Compound, System, Functional, Remark, Reacting Ti-I distance at the transition state [Å], Reacting I-Ru distance at the transition state [Å]
clean (0001) surface of ruthenium, "reaction TiI4 → TiI3* + I* at a full inhibitor layer of aniline (bound by aniline → C6H6N* + ½ H2; 1.9 per nm²), less one molecule per cell,, in-plane cell area 1.57 nm²", r²SCAN+rVV10, an unconfirmed saddle; other bonds change too, 4.41, 2.72